Mg (0001)/Ru (0001) junction by r2SCAN+rVV10 → work of separation per unit area 3.04 J m-2, closest atomic contact across the interface 2.59 Å, CPD -1.28 eV
SrMoO4 (001)/Cu2ZnSnS4 (001) junction, coincidence cell 2 by r2SCAN+rVV10 with HSE06 band edges → valence band offset of SrMoO4 with respect to Cu2ZnSnS4 -3.46 eV, conduction band offset of SrMoO4 with respect to Cu2ZnSnS4 0.396 eV
MoSeTe/MoSe2 vdW heterojunction by r2SCAN+rVV10 with HSE06 band edges → conduction band offset of MoSeTe with respect to MoSe2 0.365 eV
PtSb (10-10)/ZnSe (110) junction by r2SCAN+rVV10 (remark: this method failed a lab check: work of separation) → work of separation per unit area 0.534 J m-2
Pm-3m ScRh3(110) on Pnma Nd2S3(101), fit 2 by r2SCAN+rVV10 with HSE06 band edges (remark: this method failed a lab check: a barrier's change between two metals on one substrate; 4f levels left out) → electron Schottky barrier 0.0663 eV, hole Schottky barrier 1.36 eV
P3121 Se(10-10) on Pm-3m SrZrO3(100) by r2SCAN+rVV10 → work of separation per unit area 0.620 J m-2, closest atomic contact across the interface 1.88 Å, interfacial dipole 1.80 eV
WTeS/HfS2 vdW heterojunction by r2SCAN+rVV10 → interlayer binding energy per unit area 15.7 meV/Å², interlayer distance d 3.34 Å, interfacial dipole -0.0185 eV
NiO (100)/CsN3 (112) junction by r2SCAN+rVV10 → work of separation per unit area 0.674 J m-2, closest atomic contact across the interface 2.09 Å, interfacial dipole 2.02 eV
Ti(0001) on C-ended Ti3AlC(001) (antiperovskite structure) by r2SCAN+rVV10 → interface separation energy 4.00 J m-2, work of adhesion (capped at twice the metal surface energy) 4.00 J m-2, wetting angle 48.4 degrees, equilibrium interfacial distance d_0 1.78 Å
Fm-3m BaF2(111) on P21/c TaON(100) by r2SCAN+rVV10 with HSE06 band edges → valence band offset of BaF2 with respect to TaON -3.17 eV, conduction band offset of BaF2 with respect to TaON 2.58 eV
RbCaF3 (100)/SnO2 (100) junction by r2SCAN+rVV10 with HSE06 band edges → valence band offset of RbCaF3 with respect to SnO2 -1.64 eV, conduction band offset of RbCaF3 with respect to SnO2 4.23 eV
Fm-3m Ag(100) on Pa-3 PdAs2(100) by r2SCAN+rVV10 → work of separation per unit area 1.72 J m-2, closest atomic contact across the interface 2.51 Å, CPD -0.814 eV
RuAl (110)/TbAs (100) junction, coincidence cell 2 by r2SCAN+rVV10 → work of separation per unit area 2.38 J m-2, closest atomic contact across the interface 2.53 Å, CPD 0.822 eV
BaTe2 (100)/Ag2SiO3 (001) junction by r2SCAN+rVV10 → work of separation per unit area 1.71 J m-2, closest atomic contact across the interface 2.59 Å, interfacial dipole -0.423 eV
R-3 CaPdF6(01-12) on F-43m GaP(110) by r2SCAN+rVV10 with HSE06 band edges → valence band offset of CaPdF6 with respect to GaP -3.75 eV, conduction band offset of CaPdF6 with respect to GaP -1.53 eV
junction between Sr0.5Ca0.5SnO3 and AgTaO3, pseudomorphic on SrTiO3(001) by a dielectric-dependent hybrid with spin–orbit coupling (remark: this method failed a lab check: barrier for electrons) → conduction band offset of AgTaO3 with respect to Sr0.5Ca0.5SnO3 -0.420 eV
In (001)/TiTc (100) junction, coincidence cell 2 by r2SCAN+rVV10 → work of separation per unit area 3.55 J m-2, closest atomic contact across the interface 2.81 Å, CPD -0.218 eV
Bi (01-12)/Ta2Se3 (10-1) junction by r2SCAN+rVV10 → work of separation per unit area 0.467 J m-2, closest atomic contact across the interface 3.24 Å, CPD -0.572 eV
strontium pyroniobate (Sr2Nb2O7) in Fd-3m by HSE06 with spin-orbit coupling → offset of the lowest direct bandgap above the fundamental bandgap (HSE06 hybrid functional with spin–orbit interaction) 0.00 eV, E_g(HSE06) − E_g(HSE06+SOC) 0.01 eV
I41/amd Mg2NF(101) on Pnnm OsAs2(001) by r2SCAN+rVV10 with HSE06 band edges → valence band offset of Mg2NF with respect to OsAs2 -1.66 eV, conduction band offset of Mg2NF with respect to OsAs2 0.760 eV
Ibam Ba2ZnBi2(010) on Fm-3m Cs2ZrCl6(100) by r2SCAN+rVV10 → work of separation per unit area 0.263 J m-2, closest atomic contact across the interface 3.51 Å, interfacial dipole 0.809 eV
junction between SrSnO3 and Ba0.5Pb0.5ZrO3, pseudomorphic on SrSnO3(001) by a dielectric-dependent hybrid with spin–orbit coupling (remark: this method failed a lab check: barrier for electrons) → conduction band offset of Ba0.5Pb0.5ZrO3 with respect to SrSnO3 0.905 eV
CoPt (100)/cubic GaN (110) junction by r2SCAN+rVV10 (remark: this method failed a lab check: work of separation) → work of separation per unit area 2.19 J m-2
P-1 HfZrO4(101) [baddeleyite (-101)] on Pnma SrGd2O4(001) by r2SCAN+rVV10 → work of separation per unit area 1.86 J m-2, closest atomic contact across the interface 1.94 Å, interfacial dipole 1.23 eV
junction between GaN and In0.25Al0.3125Ga0.4375N, pseudomorphic on GaN(10−10) by HSE06 with spin–orbit coupling → conduction band offset of In0.25Al0.3125Ga0.4375N with respect to GaN -0.281 eV, calculated bandgap of GaN 3.22 eV, calculated bandgap of In0.25Al0.3125Ga0.4375N 3.01 eV
CuPt-ordered Ga2AsP by r2SCAN+rVV10 → net spin moment 0.00 Bohr magnetons per atom
junction between Cd0.75Mg0.25S0.4375Se0.5625 and Cd0.1875Mg0.8125Se, pseudomorphic on ZnTe(110) by HSE06 with spin–orbit coupling → conduction band offset of Cd0.1875Mg0.8125Se with respect to Cd0.75Mg0.25S0.4375Se0.5625 0.627 eV, valence band offset of Cd0.75Mg0.25S0.4375Se0.5625 with respect to Cd0.1875Mg0.8125Se 0.260 eV, calculated bandgap of Cd0.75Mg0.25S0.4375Se0.5625 1.92 eV, calculated bandgap of Cd0.1875Mg0.8125Se 2.81 eV
P4/nmm HfSiS(001) on Cmcm CaPtO3(110) by r2SCAN+rVV10 with HSE06 band edges (remark: this method failed a lab check: a barrier's change between two metals on one substrate) → electron Schottky barrier 2.02 eV, hole Schottky barrier 1.09 eV
Rh (110)/Cu3VS4 (110) junction by r2SCAN+rVV10 (remark: this method failed a lab check: work of separation) → work of separation per unit area 2.49 J m-2
AuPt/Al2O3 interface by r2SCAN with HSE06 band edges (remark: a learned potential made the glass; doubtful) → hole Schottky barrier 3.21 eV
P-3m1 La2O3(0001) on F-43m BAs(111)B by r2SCAN+rVV10 with HSE06 band edges → valence band offset of La2O3 with respect to BAs -2.96 eV, conduction band offset of La2O3 with respect to BAs 0.563 eV
F-43m TiNiSn(110) on F-43m BN(110) by r2SCAN+rVV10 → work of separation per unit area 1.43 J m-2, closest atomic contact across the interface 1.96 Å, interfacial dipole -0.749 eV